Calculated properties

scission of surface-bound CHCCHCH(O)CCHC into surface-bound CHCCH(O)CHCCH and a carbon adatom on Rh(100) | optB88-vdW//rev-vdW-DF2 (remark: not checked against measurements) | reaction energy with each species adsorbed separately -0.84 eV